compound; space group; case; functional; remark; density of states within about 0.4 eV of the Fermi level [states/eV per atom]
In₃S₄; P1̄; S-site P (5-fold site), 1-in-20 replacement; HSE; doubtful: the cells may differ in a second way, such as a distortion that only some of them made, so their differences needn't come from the stated change; 0.078